Computed values

Compound & Space group & System & Method & Remark & Result \\
\hline
amorphous In-Ga oxide (In:Ga = 2:1) & - & Ga atom (neighbours O at 1.80, 1.84, 1.86 and 1.94 Å; nearest metal In at 3.11 Å; 3.66 Å from the defect) at an O vacancy (charge +2; the missing O was bonded to 4 In; nearest metals In at 1.8 Å, In at 2.3 Å, In at 2.5 Å, In at 2.8 Å and Ga at 3.5 Å) & HSE06 on r²SCAN geometries & such values missed their lab check; a learned potential made the glass; includes a lasting rearrangement of the glass & quadrupole coupling C_Q of ⁷¹Ga -21.0 MHz; field-gradient asymmetry η 0.82 \\
MoP & P-6m2 & Cr migration by the vacancy mechanism, on Mo's site, paired with a vacancy of Mo & PBEsol on r²SCAN geometries & not checked against measurements & solute-vacancy binding energy (positive if they attract) 0.02 eV \\
non-crystalline In–Ga–Zn oxide with [In]:[Ga]:[Zn] = 5:1:6 & - & O atom (bonded to 1 In, 1 Ga and 1 Zn; 3.03 Å from the defect) at an O vacancy holding one H (charge +1; as H on metal; the missing O was bonded to 2 In and 2 Zn; nearest metals Zn at 2.0 Å, In at 2.1 Å, In at 2.1 Å, Ga at 3.7 Å and Ga at 3.7 Å) & HSE06 on r²SCAN geometries & such values missed their lab check; a learned potential made the glass; includes a lasting rearrangement of the glass & quadrupole coupling C_Q of ¹⁷O 3.47 MHz \\
C & Fd3̄m & interstitial Mg (Mgᵢ), q = -2, n_def = 1 × 10²⁰ cm⁻³, no scattering by free carriers & r²SCAN + T-matrix and Boltzmann transport & this method missed its lab check on dopants that give free carriers & lattice thermal conductivity at 300 K (free paths limited by boundaries to 20 nm) 52.2 W/(m K); lattice thermal conductivity at 300 K (free paths limited by boundaries to 100 nm) 113 W/(m K); lattice thermal conductivity at 300 K (free paths limited by boundaries to 1000 nm) 190 W/(m K) \\
amorphous In₂O₃ containing an O_i defect & - & at a site where it rests at charge 0 as a peroxide ion, with O bonded to In at 2.20 Å, In at 2.49 Å, In at 2.58 Å, In at 2.65 Å, and O bonded to In at 2.21 Å, In at 2.27 Å, In at 2.31 Å & HSE06 & a learned potential made the glass; not checked against measurements, and a related check on crystals missed; a single hole may be bound too weakly; one site in one model; a lower form of another sort isn't counted & transition level below conduction band (0/-1) -0.10 eV; transition level below conduction band (-1/-2) 1.15 eV; transition level above valence band (0/-1) 2.02 eV; transition level above valence band (-1/-2) 0.77 eV \\
an adatom of Cl on free-standing monolayer WS2 (2H) under 4% biaxial tension & - & - & r²SCAN+rVV10 & - & most stable charge with Fermi level in mid gap 0.00 e \\
thermal ALD of ZrAl3 on Al-terminated D023-ZrAl3(110) from ZrBr4, then Al(N(CH3)2)3, then H2 & - & doses: 10 Pa for 2 s then 100 Pa for 10 s then 100 Pa for 10 s, with 5 s purges & a mean-field microkinetic model on rev-vdW-DF2 (worse than guessing on published processes) & this model missed its lab check; saturation is unsure, as dense layers rebuild the surface; self-limited growth, with solid C favoured & net Al growth per cycle (300 °C) 3.0 atoms/nm²; net Zr growth per cycle (300 °C) 1.0 atoms/nm² \\
the reaction SiI2OCH3* → SiIOCH3* + I* on Si-terminated HfSi(210) (axes b < c < a) & - & - & RPBE//rev-vdW-DF2 & the top lies below the separated reactants or products & activation barrier from the adsorbed reactant -0.02 eV \\